Simulation summary

formula & space group & functional & ΔH$_{f}$ [eV per atom] \\
\hline
Co2Ni3Cu2 & Cm & DFT (PBEsol) & 0.05 \\
Y$_{3}$MnAl$_{3}$SiGe & P$\bar{6}$ & MACE-MPA-0 (machine-learned potential) & -0.63 \\